DFT results

Q: What does DFT (r2SCAN) give for a (110)-oriented surface of Ag2AsMn2S6 (C2/m) (10.1 Å film) (remark: not the ground state)?
A: The density of electronic states g(E) within roughly 0.2 eV on either side of the Fermi level is 0.299 states/eV per atom, the spin polarisation of the electronic states near the Fermi level is 34.49 % and the maximum local spin moment is 3.731 Bohr magnetons.

Q: What does DFT (PBEsol) give for a (010)-oriented surface of BaCuSn (C2/m) (8.7 Å film)?
A: The density of electronic states g(E) within roughly 0.2 eV on either side of the Fermi level is 0.518 states/eV per atom.

Q: What does DFT (r2SCAN) give for the (100) surface of MgTi2Ir2 (P4/mbm) (11.1 Å film)?
A: The density of electronic states g(E) within roughly 0.2 eV on either side of the Fermi level is 0.737 states/eV per atom.

Q: What does DFT (r2SCAN) give for PdV4 (Fmmm)?
A: The density of electronic states g(E) within roughly 0.2 eV on either side of the Fermi level is 1.181 states/eV per atom.

Task: estimate the DFT (PBEsol) result for Al3Cu2Ni2 (R3m).
Answer: density of electronic states g(E) within roughly 0.2 eV on either side of the Fermi level 0.536 states/eV per atom, Voigt–Reuss–Hill shear modulus 57.86 GPa, Young's modulus (Voigt–Reuss–Hill average) 152.0 GPa, single-crystal elastic constant C11 201.0 GPa, single-crystal elastic constant C12 101.0 GPa and single-crystal elastic constant C13 87.86 GPa

Q: What does DFT (PBEsol) give for the (101) surface of AuCuIn4 (P4/mmm) (14.8 Å film)?
A: The density of electronic states g(E) within roughly 0.2 eV on either side of the Fermi level is 0.401 states/eV per atom.

Task: estimate the r2SCAN+D3(BJ)-ATM result for a (100)-oriented surface of CuGaZn3 (Cmcm) (4.3 Å film).
Answer: density of electronic states g(E) within roughly 0.2 eV on either side of the Fermi level 0.376 states/eV per atom

Task: estimate the DFT (LDA) result for the (10-10) surface of Y3AsS2 (P-3m1) (10.2 Å film).
Answer: density of electronic states g(E) within roughly 0.2 eV on either side of the Fermi level 0.527 states/eV per atom

Q: What does optB86b-vdW give for Nb4W3 (R-3m)?
A: The density of electronic states g(E) within roughly 0.2 eV on either side of the Fermi level is 0.775 states/eV per atom.

Q: What does hybrid DFT (HSE06) give for a (100) film of SrScIn (about 7 Å thick (on the ordered crystal's own axes), with Sn for the outermost In)?
A: The density of electronic states g(E) within roughly 0.2 eV on either side of the Fermi level is 0.791 states/eV per atom.

Task: estimate the DFT (LDA) result for a (100)-oriented surface of Ag3Au2Zn6 (C2/m) (18.7 Å film).
Answer: density of electronic states g(E) within roughly 0.2 eV on either side of the Fermi level 0.292 states/eV per atom

Task: estimate the hybrid DFT (HSE06) result for a (0001)-oriented surface of Au3CaZn3 (P63/m) (10.5 Å film) (remark: doubtful).
Answer: density of electronic states g(E) within roughly 0.2 eV on either side of the Fermi level 0.257 states/eV per atom